DFT results

compound	case	theory	C-In distance at the transition state (a bond that the reaction forms) [Å]	H-N distance at the transition state (a bond that the reaction forms) [Å]	C-H distance at the transition state (a bond that the reaction breaks) [Å]	lower bound on the transition state's imaginary frequency [cm-1]
clean InN(000-1)-2×2 with In adatoms	reaction C3H8(g) → CH(CH3)2* + H* (dissociative adsorption; CH(CH3)2 goes to the In adatom and H to the N rest atom) at an adatom and the nearest rest atom (bare In and bare N), 1.30 nm² cell	r²SCAN+rVV10	3.91	1.39	1.25	1038